First-principles data

With transition-state theory on optB88-vdW//r2SCAN+rVV10, we obtain for the reaction O-H* + MoO2Cl2 → O-MoO2Cl* + HCl at a full inhibitor layer of ethanethiol (bound by EtSH + OH* → C2H5S* + H2O; 4.5 per nm²) on OH-terminated amorphous Al₂O₃ (7.2 OH nm⁻²) (A = 1.11 nm², P = 10 Pa) (remark: not checked against measurements; an unconfirmed saddle; one patch of a glass that a learned potential made; the slab has a lower form; with estimated vibrations) a log10 k_fwd (k_fwd in s⁻¹, adsorbed reactant) at 400 °C of 2.1.
Calculations on the reaction N-H* + Ru(EtCp)(NC4H4) → N-Ru(NC4H4)* + EtCpH (Ru(EtCp)(NC4H4) = (ethylcyclopentadienyl)(pyrrolyl)ruthenium) on a-Si₃N₄ with 4.3 NH₂/nm² and 4.3 NH/nm² (A = 1.16 nm², P = 10 Pa) with transition-state theory on HSE06-D3(BJ)//r2SCAN+rVV10 (remark: r2SCAN+rVV10 missed its lab check on sticking probabilities; its edge-sharing tetrahedra may be unusually reactive; one patch of a glass that a learned potential made; the slab has a lower form; with estimated vibrations) yield a log10 k_fwd (k_fwd in s⁻¹, adsorbed reactant) at 250 °C of -8.3.
With transition-state theory on rev-vdW-DF2//r2SCAN+rVV10, we obtain for the reaction imidazole → N2C3H3* + H* (by N-H scission, opening one of the surface's Si-O bonds) on methylated amorphous SiO2 (a model of SiOCH), with 2.8 Si-CH3 and 1.4 OH per nm² (1.45 nm² cell, gas at 10 Pa) (remark: this method missed its lab check on sticking probabilities; a lower path may exist; one patch of a glass that a learned potential made; the slab may have a lower form; with estimated vibrations) a log10 k_fwd (k_fwd in s⁻¹, adsorbed reactant) at 250 °C of -11.1.
With transition-state theory on rev-vdW-DF2//r2SCAN+rVV10, we obtain for the reaction RuCpEt(CO)2 → Ru(C5H5)(CO)2* + Et* (RuCpEt(CO)2 = dicarbonyl(cyclopentadienyl)(ethyl)ruthenium) on OH-terminated amorphous HfO₂ (6.7 OH nm⁻²) (A = 1.19 nm², P = 10 Pa) (remark: this method missed its lab check on sticking probabilities; a lower path may exist; a structure isn't fully relaxed; one patch of a glass that a learned potential made; the saddle may be that of another motion; with estimated vibrations) a log10 k_fwd (k_fwd in s⁻¹, adsorbed reactant) at 250 °C of -10.4.